| Compound | Space group | System | Method | Theoretical E_gap [eV] | measured |
|---|---|---|---|---|---|
| FO2Ta | P4/mmm | uniaxially strained by +1.5% along [110] | HSE06@PBE | 3.37 | unstrained FO2Ta (Pm-3m): optical gap = 4.1 eV (powder, diffuse reflectance) |